{"formula": "amorphous Ga-Zn-O with Ga:Zn = 1:5", "case": "Zn atom (bonded to 4 O; 3.14 Å from the defect) at an O vacancy with one H 2.3 Å away (charge -1; as H on metal; the missing O was bonded to 1 Ga and 3 Zn; the metals nearest to the vacant site are Zn at 1.3 Å, Ga at 1.5 Å, Zn at 2.0 Å, Zn at 2.4 Å and Zn at 3.5 Å)", "xc": "r2SCAN meta-GGA", "remark": "not checked against measurements; a learned potential made the glass; metals trap two of the electrons, and in HSE06 such forms are almost never as stable as charge +1; without the cell's charged background, about 0.2 eV higher per unit of positive charge; with the core hole its sign may differ", "Zn 1s BE shift (initial state only) vs. mean Zn BE of the defect-free film [eV]": 0.17, "initial-state ΔBE(Zn 1s) vs. the same atom without the defect [eV]": 0.12}
{"formula": "amorphous In-Zn-O with In:Zn = 1:5", "case": "Zn atom (neighbours O at 1.94, 1.96 and 1.97 Å; H at 1.63 Å; nearest metal Zn at 2.73 Å; 1.63 Å from the defect) at interstitial H (charge -1; as H on metal; nearest metals Zn at 1.6 Å, Zn at 1.6 Å, Zn at 2.6 Å, Zn at 2.7 Å and Zn at 2.9 Å)", "xc": "r2SCAN meta-GGA", "remark": "not checked against measurements; a learned potential made the glass; the structure isn't a minimum in HSE06; usually not the lowest form at this charge; includes a lasting rearrangement of the glass; without the cell's charged background, about 0.2 eV higher per unit of positive charge; with the core hole its sign may differ", "Zn 1s BE shift (initial state only) vs. mean Zn BE of the defect-free film [eV]": 0.40, "initial-state ΔBE(Zn 1s) vs. the same atom without the defect [eV]": 0.28}